DFT results

Compound	Symmetry	Case	Theory	Remark	Result
Be2CuGaTe4	I-42m	Zn substituting for Cu, 1 in 4	r2SCAN	-	unit-cell parameter a 5.862 Å; lattice parameter c 11.79 Å; doped-site bond distance d_avg, averaged over the 4 nearest neighbours 2.626 Å; relative change in mean atomic volume 1.402 %
TaTi	Cmmm, no. 65	(100) surface plane, 6.9 Å thick	PBEsol	doubtful	density of electronic states g(E) within roughly 0.2 eV on either side of the Fermi level 1.918 states/eV per atom
SnTaS2Se2	P-3m1, no. 164	-	optB88-vdW	-	density of electronic states g(E) within roughly 0.4 eV on either side of the Fermi level 0.309 states/eV per atom
CoTa	Cmcm, no. 63	(010) surface plane, 4.1 Å thick	HSE06	-	E_vac − EF 3.69 eV
BaLaPSe	R3m	-	r2SCAN	-	bulk modulus B0 54 GPa
CuPt2Co4	R-3m, no. 166	(11-20) surface plane, 3.9 Å thick	PBEsol	-	density of electronic states g(E) within roughly 0.2 eV on either side of the Fermi level 1.289 states/eV per atom; DOS spin polarization near EF -64.48 %; largest atomic spin magnetic moment 1.987 μB
Sn3TiS6Te2	P3m1, no. 156	neutral Te interstitial, supercell size: 36 atoms, reference: pure elements	SOGGA	doubtful: it includes the strain energy of another functional's geometry	ΔEf 1.14 eV
CuAsO4	I4_1md, no. 109	-	SevenNet-l3i5+D3(BJ) (machine-learned potential)	without LO-TO splitting	ω_max(Γ) 734 cm⁻¹